Computed values

According to HSE06 + spin-orbit coupling, ordered CuIn₀.₇₅Al₀.₂₅Se₂ [P1] has an intrinsic conductivity normalised by the scattering time τ along the axis of highest σ at 600 K of 0.00023 ×10¹⁸ per Ω m s, an intrinsic conductivity normalised by the scattering time τ along the axis of highest σ at 900 K of 0.012 ×10¹⁸ per Ω m s, a σ_2/τ (undoped, 600 K) of 0.00023 ×10¹⁸ per Ω m s, a σ_2/τ (undoped, 900 K) of 0.011 ×10¹⁸ per Ω m s, a σ_3/τ (undoped, 600 K) of 0.00021 ×10¹⁸ per Ω m s and a σ_3/τ (undoped, 900 K) of 0.011 ×10¹⁸ per Ω m s.